Calculated properties

| formula | symmetry | case | method | result |
|---|---|---|---|---|
| Y5Rh2Au | Fmmm, #69 | indium on the gold site, substituted fraction x = 1/4 | HSE | density of electronic states g(E) within roughly 0.4 eV on either side of the Fermi level 0.677 states/eV per atom |
| SrInP | P4/nmm, #129 | - | PET-OMat-S (machine-learned potential) | atomic volume 29.6 Å^3/atom |
| Y2VO5 | C2/c, #15 | niobium on the vanadium site, substituted fraction x = 1/4 | revM11 | computed HOMO-LUMO gap 8.724 eV; total magnetic moment per cell 4 μ_B; largest single-site spin moment (m_max) 1.821 μ_B |
| BiSb6As | R3m, #160 | - | GGA-PBEsol | Debye temperature from elastic constants 204.1 K |
| Gd2ZnO4 | C2/m, #12 | neutral zinc vacancy, 28-atom host supercell, chemical potentials taken from the elemental phases | GGA-PBEsol | formation energy 4.63 eV |
| MoSn2 | I4/mcm, #140 | cadmium on the tin site, substituted fraction x = 1/16 | LDA | substitution energy E_sub 0.91 eV |
| CdZnGe2O6 | C2/c, #15 | (0 0 1) surface, 10.6-Å-thick slab | BEEF-vdW | electron affinity 5.30 eV |
| Be2Zn5S4Se3 | R3m, #160 | antimony on the selenium site (site 1 of 3), substituted fraction x = 1/9 | GGA-PBEsol | substitution energy E_sub 2.75 eV |
| Ti3Pt2NiGe3 | Imm2, #44 | - | MACE-MPA-0 (machine-learned potential) | softest optical mode frequency at q = 0 (negative if unstable) 90.85 cm-1 |
| CoAg2Cu | P3m1, #156 | - | r²SCAN | density of electronic states g(E) within roughly 0.4 eV on either side of the Fermi level 0.480 states/eV per atom; degree of spin polarisation around EF -45.03 %; largest single-site spin moment (m_max) 2.056 μ_B |
| MgZn2CrN4 | Pmn2_1, #31 | cadmium on the zinc site, substituted fraction x = 1/8 | GGA-PBEsol | computed maximum gap around the Fermi energy 1.132 eV; computed HOMO-LUMO gap 1.132 eV |
| paramontroseite vanadium dioxide | - | calcium on the vanadium site, substituted fraction x = 1/8 | HSE | density of electronic states g(E) within roughly 0.4 eV on either side of the Fermi level 0.000 states/eV per atom; total magnetic moment per cell 5 μ_B; largest single-site spin moment (m_max) 1.605 μ_B |